Computed values

With r2SCAN+rVV10, we obtain for half-Heusler HfCoBi (F-43m) a D_calc of 12.89 g/cm3, an energy relative to the most stable decomposition products of -66 meV/atom and an E_coh per atom of 5.08 eV atom⁻¹. Calculations on HgAu₂SiSe₃S (#8) with G0W0 with spin-orbit coupling yield a computed band-gap energy of 1.32 eV. Calculations on Hf₆Fe₁₆Si₇ (#225) with r²SCAN yield a computed band-gap energy of 0.00 eV. Calculations on LiSbTeO₆ (#163) with r²SCAN yield an enthalpy of formation of -1.46 eV atom⁻¹. With r²SCAN, we obtain for pseudowollastonite-type SrSiO₃ a D_calc of 3.65 g/cm3, an energy relative to the most stable decomposition products of -57 meV/atom and an E_coh per atom of 6.25 eV atom⁻¹. In experiments on SrSiO3 (C2/c), the density is 3.65 g/cm³ (monoclinic). Calculations on Cu₃ZnV₄O₁₄ (#1) with r2SCAN+U yield a D_calc of 3.88 g/cm3 and an energy relative to the most stable decomposition products of 2 meV/atom. Calculations on ScSe2 (C2/m) with r²SCAN yield a magnetic moment of 0.00 μB per atom. Calculations on CdAlBiTe (#160) (start: r²SCAN) with GW (G0W0 from r2SCAN) yield a computed band-gap energy of 0.79 eV. Calculations on Ba₂CuTeO₆ (#139) with r2SCAN+U yield a D_calc of 6.85 g/cm3 and an energy relative to the most stable decomposition products of 7 meV/atom. Calculations on TiVPbC (P-3m1) with r²SCAN yield an enthalpy of formation of -0.47 eV atom⁻¹. Calculations on L11 NiCu with Meep, on r2SCAN yield an extinction ratio of the wire-grid polariser at a wavelength of 248 nm of 20.0 dB and an optical transmission through the wire-grid polarizer (WGP) at 248 nm of 44 %. With r2SCAN+rVV10, we obtain for La₃Bi₂Te (#15) (no spin) a mean atomic volume of 35.5 Å³ per atom.